{"compound": "cesium silver antimony chloride double perovskite", "system": "under biaxial strain of +2% in the (110) plane", "method": "DFT-LDA", "effective mass of electrons [m0]": 0.34}